At the HSE06 ΔSCF on r²SCAN+rVV10 geometries level, a surface Si atom (bonded to 3 N, and to C of the adsorbate; 0.4 Å above the adsorbate-free surface's top heavy atom) beside intact adsorbed GaMe3 on bare β-Si3N4(10-10) (coverage 0.76 per nm²) (remark: its lab check passed, but had no case like this; partly dissociated, with a bond stretched by over 18%; at best metastable, as a reacted form is lower) shows a core-level Si 2p3/2 binding energy (from the vacuum level of the adsorbate-free surface, calibrated to one measured line) of 107.60 eV and a core-level Si 2p3/2 binding-energy shift (relative to the substrate's own line) of 0.16 eV. At the RPBE on rescaled r²SCAN geometries level, C bound to the Si vacancy in Mo3Si [Pm-3n, #223] (remark: not checked against measurements) shows a log10 of the vacancies per host atom needed to trap half of the C (100 °C) of -34.6, a log10 of the vacancies per host atom needed to trap half of the C (400 °C) of -19.8 and a log10 of the vacancies per host atom needed to trap half of the C (800 °C) of -13.0. At the optB88-vdW//rev-vdW-DF2 level, the reaction AlH2Cl* → AlH2* + Cl* on Al-terminated NiAl(100) (remark: this method puts whole depositions too far uphill) shows a reaction energy (each species adsorbed separately) of -0.20 eV. According to DD-PBE0 on HSE06 geometries, the Si_C-Mg_Si complex in 4H-SiC [P63mc, #186] (4H polytype, charge +3, spin 1/2, on the quasi-cubic site of C and the quasi-cubic site of Si, about Cs symmetry, nucleus: Si with 4 C at 1.86 to 1.89 Å, 2.86 Å from the atom with the most spin, mean of 3 alike) (remark: the isotropic part lacks core polarization) has an isotropic ²⁹Si hyperfine coupling a of -20.9 MHz and an axial ²⁹Si hyperfine coupling b (A∥ = a + 2b) of -1.99 MHz. At the transition-state theory on r²SCAN+rVV10 level, the reaction Si-N + HBr → Si-Br + H-N of one molecule with one Si-N bond in non-crystalline Hf2Si2O5N2 (at one 1.78 Å bond picked for a low transition state, with the attacked Si bonded to 2 O and 2 N, and the leaving N to 1 Si and 3 Hf at angles of 98°, 112° and 136° to the bond) (remark: not checked against measurements; a learned potential made the glass; other bonds change too; the search is unsure in glasses with a metal; the highest of 2 saddles; includes the molecule's move from another atom, where it may react more easily; rough, as the saddle's unstable mode wasn't resolved; a higher saddle may lie on the way; no tunnelling or back reaction) shows a log10 of the rate constant in s⁻¹ (once the molecule is beside the bond, 400 °C) of 0.1 and a log10 of the rate constant in s⁻¹ (once the molecule is beside the bond, 900 °C) of 5.2. At the PBEsol ΔSCF on r²SCAN+rVV10 geometries level, a C atom (bonded to H, 2 C and Mg; C-C 1.42 Å, C-Mg 2.31 Å; one of 5 alike) of intact adsorbed MgCp2 on fluorinated monoclinic HfO2(-111), with 18.3 F per nm² (coverage 0.76 per nm²) (remark: its lab check passed, but had no case like this; the surface is metastable, as it has a lower form; partly dissociated, with a bond stretched by over 18%; a bond of the surface opens) shows a core-level C 1s binding energy (from the vacuum level of the adsorbate-free surface, calibrated to one measured line) of 290.65 eV. According to r²SCAN, a Ga atom (bonded to 5 O at 1.88 to 2.05 Å) in amorphous In-Ga-Zn-O (In:Ga:Zn = 2:1:2) (defect-free, quenched sample 6) (remark: such values missed their lab check; a learned potential made the glass) has a quadrupole coupling C_Q of ⁷¹Ga of -13.2 MHz and a field-gradient asymmetry η of 0.76. At the B2GP-PLYP-D3(BJ)//ωB97X-D3(BJ) level, the gas-phase ion-pair formation e⁻ + Ru(CO)2(tBu-dad) → Ru(CO)2⁺ + tBu-dad⁻ + e⁻ (tBu-dad: 1,4-di-tert-butyl-1,4-diazabutadiene) (remark: not checked against measurements; a ground state's spin is unsure) shows a thermochemical threshold energy at 0 K of 10.48 eV. At the LAK on r²SCAN geometries level, an O atom (bonded to 3 In; 2.51 Å from the defect) at an O vacancy (charge +2; the missing O was bonded to 4 In and 1 Zn; nearest metals In at 2.3 Å, In at 2.3 Å, Zn at 2.4 Å, In at 2.4 Å and In at 2.5 Å) in amorphous indium zinc oxide with an atomic In:Zn ratio of 2:1 (remark: such values missed their lab check; a learned potential made the glass) shows a quadrupole coupling C_Q of ¹⁷O of 4.71 MHz. At the PW6B95-D3(BJ) on a saddle from the learned potential OrbMol-v2 level, the gas-phase protolysis Ni(EtCp)2 + HCl → Ni(EtCp)Cl + EtCpH (EtCpH: 1-ethylcyclopentadiene) (remark: not checked against measurements; DFT didn't confirm this saddle) shows a transition-state electronic energy relative to the separated reactants (triplet path) of 42.5 kJ/mol. At the PBE0-D3(BJ)//ωB97X-D3(BJ) level, the gas-phase insertion Mo((CH3)3CN)2Cl2 + SiCl2 → Mo((CH3)3CN)2(SiCl3)Cl (remark: the same calculation in ωB97M-V missed its lab check on transition metals' reaction enthalpies) shows a reaction enthalpy at 298 K of -170.9 kJ/mol. At the PBEsol ΔSCF on r²SCAN+rVV10 geometries level, a C atom (bonded to 3 H and C; one of 2 alike) of intact adsorbed AlMe2(OiPr) on bare monoclinic ZrO2(-111) (coverage 0.75 per nm²) (remark: not checked against measurements) shows a core-level C 1s binding-energy shift (relative to C bonded to 3 H and C in gaseous AlMe2(OiPr)) of -0.58 eV. At the rev-vdW-DF2 level, HfHCpCl adsorbed on Hf/N-terminated HfN(100) (remark: this method missed its lab check) shows a formation energy (against Hf(s), CH4(g), HCl(g) and H2(g)) of 0.97 eV. At the RPBE//rev-vdW-DF2 level, Pt(cyclo-CH2CH2CHCHCH2CHCHCH)(CH3)2 adsorbed on the Pt(111) surface (remark: the same calculation in rev-vdW-DF2 missed its lab check; an adsorbate's ring lies on the surface, and has nearly left its metal) shows a formation energy (against Pt(s), CH4(g) and H2(g)) of 11.64 eV. According to HSE06 + transition-state theory with a kT/h prefactor, a near-interfacial As DB backed by one Al and two Ga in the Al2O3/GaAs(001) heterostructure (As-terminated substrate) (1.0 Å into the GaAs from interface 2, the lower As-terminated (001) face of GaAs against Al2O3, total charge 0, reaction: As• + NH3 → As-NH2 + H) (remark: one path at one site in one model; the released atom ends up bonded, not free; not checked against measurements) has a log10 of the zero-point-corrected forward rate per second (at 125 °C) of -3.2, a log10 of the zero-point-corrected forward rate per second (at 400 °C) of 3.6, a log10 of the zero-point-corrected reverse rate per second (at 125 °C) of -5.9 and a log10 of the zero-point-corrected reverse rate per second (at 400 °C) of 2.0. At the PBEsol ΔSCF on r²SCAN geometries level, a Ti atom (bonded to 4 N at 2.05 to 2.13 Å and 2 O at 2.14 to 2.21 Å; bonded to the added N; in the electrode's outer plane that the polarization points towards) at interstitial N (1.5 Å outside the electrode's outer plane that the polarization points towards) in a stack of TiN(111)/Hf0.5Zr0.5O2 (orthorhombic)/TiN(111) + 5.6 O/nm² (remark: atoms' shifts narrowly missed their lab check; one small model of the interface; the oxide has a head-to-head domain wall; includes a wider rearrangement of the stack) shows a core-level Ti 2p3/2 binding energy (from the Fermi level, calibrated to one measured line) of 455.34 eV, a core-level Ti 2p binding-energy shift (relative to the mean line inside the electrode without the defect) of -0.25 eV, an initial-state part of the Ti 2p shift (relative to the mean line inside the electrode without the defect) of -0.16 eV and a final-state (screening) part of the Ti 2p shift (relative to the mean line inside the electrode without the defect) of -0.09 eV. At the r²SCAN molecular dynamics level, the recoil ejection of AlBr from the surface of initially bare Al(111), then modified (added Br: 4.8 per nm²) (kick along the outward normal to the group AlBr as a whole with ligands that it shared with its neighbours, which has 7 Al-Al and 1 Br-Al bonds to the surface and whose Al lies 3.38 Å below the highest atom, 0.83 nm² cell at 0 K, one trajectory after a recoil of 3.276 eV) shows a gain in potential energy (at 249.22 fs) of 2.49 eV, a gain in potential energy (at 331.03 fs) of 2.81 eV and a gain in potential energy (at 416.74 fs) of 2.75 eV. At the r²SCAN level, a Ga atom (bonded to 4 O; to 5 O without the defect; 3.75 Å from the defect) at an O vacancy (charge 0; the missing O was bonded to 2 Ga and 1 Zn; nearest metals Ga at 1.5 Å, Ga at 1.6 Å, Zn at 2.7 Å, Ga at 3.0 Å and Ga at 3.5 Å) in amorphous In-Ga-Zn-O (In:Ga:Zn = 1:4:1) (remark: such values missed their lab check; a learned potential made the glass) shows a quadrupole coupling C_Q of ⁷¹Ga of 20.6 MHz and a field-gradient asymmetry η of 0.89. At the PBEsol ΔSCF on r²SCAN geometries level, a W atom (bonded to 1 O at 2.06 Å and 10 W at 2.69 to 3.25 Å; bonded to the added O; 4.4 Å into the electrode from the electrode's other outer plane) at interstitial O (3.3 Å into the electrode from the electrode's outer plane) in a stack of amorphous Al2O3 layer between (110)-oriented tungsten electrodes with an additional 6.2 oxygen atoms per square nanometre (remark: atoms' shifts narrowly missed their lab check; one small model of the interface; the stack has a lower, rebuilt form) shows a core-level W 4f binding-energy shift (relative to the same atom without the defect) of 0.19 eV, an initial-state part of the W 4f shift (relative to the same atom without the defect) of 0.26 eV and a final-state (screening) part of the W 4f shift (relative to the same atom without the defect) of -0.07 eV. According to PBEsol on HSE06 geometries, F on O's site next to N on O's site in MgO [Fm-3m] (charge +1, spin 1/2, about C2 symmetry, nucleus: F with 6 Mg at 2.17 to 2.25 Å, part of the defect, 2.98 Å from the atom with the most spin) (remark: in a test radical the isotropic part was over 25% off the all-electron value) has an isotropic ¹⁹F hyperfine coupling a of -15.0 MHz and an axial ¹⁹F hyperfine coupling b (A∥ = a + 2b) of 0.82 MHz. At the HISS level, W substituting for Si near the interface between Si4O5N2 and Si(001) (1.4 Å into the amorphous Si4O5N2 from interface 2, at a site bonded to 1 N + 3 O, Fermi level at the VBM of Si, against bcc W and Si) (remark: one site in one model; includes a wider rearrangement of the stack; its rebonding leaves an atom further out short of a bond; a hybrid's energy for a metal is a doubtful reference; not checked against measurements) shows a formation energy (charge -1) of 6.57 eV and a formation energy (charge -2) of 8.28 eV. At the HSE06 ΔSCF level, an O atom (bonded to 4 Hf at 2.10 to 2.38 Å; 2.7 Å from the defect's centre; 4.2 Å into the amorphous HfO2 from the SiO2/HfO2 interface nearest the channel's lower face) at an O vacancy (charge 0; 4.8 Å into the amorphous HfO2 from the SiO2/HfO2 interface nearest the channel's upper face) in a stack of HfO2/SiO2/Si(110) (remark: atoms' shifts narrowly missed their lab check; one small model of the interface; includes this model's interface dipole; not converged with the cell's size) shows a core-level O 1s binding-energy shift (relative to the mean line inside the amorphous SiO2 on the channel's upper face without the defect) of -1.45 eV. According to r²SCAN+rVV10 on r²SCAN geometries, an Mo atom dissolved interstitially in amorphous ZrSiO4 (charge 0, mean over cells' lowest sites) (remark: not checked against measurements; a learned potential made the glass) has a solution energy (against bulk Mo) of 3.38 eV and a solution energy (against a free Mo atom) of -2.61 eV. At the r²SCAN+rVV10 level, the band of the Si-O stretch of OH bonded to Hf and Si (one mode per cell) at the reacting site before the step O-HfI3* + H2S → O-HfI2(SH)* + HI (earlier: HfI4 binds at O-H and loses I as HI) on α-cristobalite SiO2(101) with 4.9 single silanols per nm² (1.6 nm² cell) shows a mean length of the stretching bonds of 1.679 Å and a Cartesian force constant between the bond's two atoms (along the bond) of 18.0 eV/Å². At the r²SCAN on r²SCAN+rVV10 geometries level, the reaction W-O + H2S → W-SH + H-O of one molecule with one W-O bond in non-crystalline WO3 (at one 1.81 Å bond picked as typical, with the attacked W bonded to 4 O, and the leaving O to 2 W at an angle of 124° to the bond) (remark: barely checked against measurements; a learned potential made the glass; its cells are open ones, with large voids; probably about 0.2 eV too low, to judge by coupled cluster on molecules; the search is unsure in glasses with a metal; the attacked bond doesn't fully break) shows a transition-state energy (relative to the free gas and the empty glass) of 0.95 eV and an activation barrier (from the molecule's lowest state beside the bond) of 1.22 eV. At the ωB97X-D3(BJ) level, the reactant complex of the gas-phase protolysis AlF3 + CH3C(O)OH → Al(CH3C(O)O)F2 + HF (singlet) shows a H-F distance (bond that the reaction forms) of 1.56 Å and a H-F Mayer bond order (bond that the reaction forms) of 0.14. At the transition-state theory on r²SCAN+rVV10 with PBEsol's prefactor level, an adsorbed Pt monomer at a type-B step (triangular microfacet) on Rh(111) (remark: this method missed its lab check on barriers; the slab's magnetism may be an artefact) shows a rate per path of hopping on the terrace (25 °C) of 3.1e+08 s⁻¹, a rate per path of hopping on the terrace (100 °C) of 1.7e+09 s⁻¹, a rate per path of hopping on the terrace (250 °C) of 1.2e+10 s⁻¹ and a rate per path of hopping on the terrace (400 °C) of 3.5e+10 s⁻¹. According to r²SCAN, an Zn atom dissolved interstitially in amorphous La2O3 (charge +1, mean over cells' lowest sites) (remark: a learned potential made the glass; charge or spin leaves the guest in some cells) has a Bader charge of Zn of 0.85 e and a net spin moment of 1 μB. According to HSE, the point defect La_Sn in inverse spinel Zn2SnO4 [P4122, #91] (remark: less sure for a partly filled d or f shell; a charge may not be stable; the carriers may be the host's own; the host's gap may be too narrow; not checked against measurements) has a transition level above valence band (+1/0) of 0.74 eV and a transition level below conduction band (+1/0) of 2.57 eV. According to r²SCAN, the H_i-Va_Al complex in zinc-blende AlAs [F-43m, #216] (charge -2) (remark: such values missed their lab check, which had only other elements; one k-point can split like atoms by about 0.3 eV) has an initial-state Al 2p binding-energy shift from the perfect crystal (mean over 3 atoms 3.6 Å from the defect's centre) of -0.48 eV, an initial-state Al 2p binding-energy shift from the perfect crystal (mean over 6 atoms 4.0 Å from the defect's centre) of -0.78 eV and an initial-state Al 2p binding-energy shift from the perfect crystal (mean over 3 atoms 4.4 Å from the defect's centre) of -0.79 eV. At the HSE06 on r²SCAN geometries level, an O atom (bonded to 3 In; 3.92 Å from the defect) at interstitial H (charge +1; as a hydroxyl; nearest metals In at 2.5 Å, In at 2.7 Å, In at 2.9 Å, In at 3.2 Å and In at 3.3 Å) in amorphous indium gallium oxide with an atomic In:Ga ratio of 3:1 (remark: such values missed their lab check; a learned potential made the glass) shows a quadrupole coupling C_Q of ¹⁷O of 6.80 MHz. At the HSE06 on r²SCAN geometries level, rutile-phase GeO2 (space group P42/mnm) with 2.08% of the O atoms replaced by Cl (1.5×10²¹ cm⁻³) (periodic array of neutral dopants, at the undoped r2SCAN lattice, no spin-orbit coupling) (remark: not checked against measurements) shows a Fermi level above the conduction band edge (undoped host with as many electrons in rigid bands) of 1.302 eV and a density of states at the Fermi level (undoped host with as many electrons in rigid bands) of 2.2e+21 per eV per cm³.